Computed values

subsurface interstitial S under the Si-terminated C54-TiSi2(111) surface, axes a < b < c, 1.5 S atoms/nm², most stable site 2.15 to 4.3 Å deep by rev-vdW-DF2 (remark: the clean surface is partly reconstructed; metastable, as a structure with a displaced host atom lies over 1 eV lower) -> max. host atom displacement 0.61 Å, elastic strain energy stored in the host lattice 3.44 eV
the transition state for diffusion of S into the Al/Sc-terminated Al3Sc(111) surface, 1.1 S atoms/nm², between its most stable site up to 2.15 Å deep and that 2.15 to 4.3 Å deep by rev-vdW-DF2 (remark: the saddle leads to a state with a displaced host atom) -> max. host atom displacement 0.76 Å, elastic strain energy stored in the host lattice 2.09 eV
subsurface interstitial C under the Pd(100) surface, 1.6 C atoms/nm², most stable site up to 2.15 Å deep by rev-vdW-DF2 -> max. host atom displacement 0.20 Å, elastic strain energy stored in the host lattice 0.27 eV
subsurface interstitial N under the Al/Ir-terminated IrAl(110) surface, 2.0 N atoms/nm², most stable site up to 2.15 Å deep by rev-vdW-DF2 -> max. host atom displacement 0.56 Å, elastic strain energy stored in the host lattice 1.04 eV
interstitial H atom beneath the Rh(111) surface, least tightly bound of 8 adsorbed H per cell (14.2 per nm²), incorporated at its most favorable site 2.15 to 4.3 Å into the slab, with the others kept on the surface by rev-vdW-DF2 -> magnitude of the largest host-atom displacement from all H in the simulation cell 0.09 Å, lattice distortion energy of the host per cell, induced by all H atoms together 0.20 eV
saddle-point configuration for an inward H hop at the Mo(110) surface, most weakly bound H adatom at a coverage of 14.3 atoms/nm² (8 per cell), the rest remaining adsorbed, between its most stable surface site and its most stable subsurface site within 2.15 Å of the surface by rev-vdW-DF2 (remark: the saddle leads to a state with another adatom moved) -> magnitude of the largest host-atom displacement from all H in the simulation cell 0.21 Å, lattice distortion energy of the host per cell, induced by all H atoms together 0.49 eV
saddle-point configuration for an inward O hop at the Cu(111) surface, θ_O = 2.0 atoms/nm², between the lowest energy minima in the depth ranges 0–2.15 Å and 2.15–4.3 Å by rev-vdW-DF2 -> max. host atom displacement 0.33 Å, elastic strain energy stored in the host lattice 1.38 eV
subsurface O interstitial at the Ir(211) stepped surface, least tightly bound of 7 adsorbed O per cell (9.6 per nm²), incorporated at its most favorable site 2.15 to 4.3 Å into the slab, with the others kept on the surface by rev-vdW-DF2 -> magnitude of the largest host-atom displacement from all O in the simulation cell 0.34 Å, lattice distortion energy of the host per cell, induced by all O atoms together 3.19 eV